DFT results

CrCo3Rh5 (space group Imm2) by PBEsol+DMFT -> largest long-lived d-shell local moment in the paramagnetic state 0.797 Bohr magnetons, largest instantaneous d-electron local moment 2.368 Bohr magnetons, quasiparticle mass enhancement 1.850
BaMgAu2Ga (space group I-4m2) by PET-MAD-S 1.6 (machine-learned potential) (remark: doubtful: it relaxed to a cell whose proportions differ from the given one's by over 8%) -> E_form -0.67 eV atom⁻¹